DFT results

crystal & symmetry & functional & result \\
\hline
Bi$_4$As$_2$Se$_3$ & P-3m1 & HSE06 & calculated minimum direct band gap 0.62 eV; calculated electronic band gap E$_g$ with SOC included 0.00 eV \\
orthorhombic Al1 Ir1 Ni1 Y2 & Imm2 & r2SCAN & avg. Bader charge (Y) 1.60 e; avg. Bader charge (Ni) -1.45 e; avg. Bader charge (Ir) -2.70 e; avg. Bader charge (Al) 0.94 e \\